First-principles data

With r2SCAN, we obtain for rhombohedral CaBiSc2O6 [R3, #146] an in-plane electron effective mass m*_ab of 4.7 m₀.
With r2SCAN+rVV10, we obtain for tetragonal Ba3P2 [I-42d, #122] an in-plane electron effective mass m*_ab of 1.9 m₀ and an effective mass of electrons along the crystallographic c axis of 0.38 m₀.
Calculations on KPF6 [R-3] with r2SCAN yield an in-plane electron effective mass m*_ab of 0.61 m₀ and an effective mass of electrons along the crystallographic c axis of 0.62 m₀.
Calculations on monoclinic VF5 [P21, #4] with r2SCAN+rVV10 yield an effective mass of electrons along the crystallographic a axis of 2.9 m₀.